Calculated properties

## hydroxyl-covered anatase TiO₂(001) with a terminal OH density of 4.7 × 10¹⁴ cm⁻², F atom (bonded to Cl) of intact adsorbed ClF3, surface concentration Γ = 0.78 nm⁻²
r²SCAN+rVV10 results
remark: the real surface's full reconstruction is left out; partly dissociated, with a bond stretched by over 18%
d_F-Cl: 1.79 Å
perpendicular height above the outermost heavy atom of the adsorbate-free substrate: 2.0 Å